Simulation summary

We ran GGA-PBEsol on trigonal Be3Cd3SeTe5 (space group P3m1, no. 156) and found that its density is 5.561 g/cm³, its mean distance to the nearest neighbour is 2.505 Å, its lattice constant a is 4.193 Å, its lattice constant c is 21.20 Å and its mean distance from the Cd site to its 4 nearest neighbours is 2.719 Å.

When Rb3TaSeTe3 (space group R3m) is calculated with DD-PBE0, the computed band gap is 2.7 eV.